1. tetragonal WSe3 (space group P-421m, #113): optB88-vdW (remark: doubtful: it includes the strain energy of another functional's geometry) E − E(P4/mbm) 220.7 meV atom⁻¹
2. orthorhombic LaFeO3 (space group Imma, #74): DFT (LDA) (remark: doubtful: it includes the strain energy of another functional's geometry) E − E(P4/mbm) 6.230 meV atom⁻¹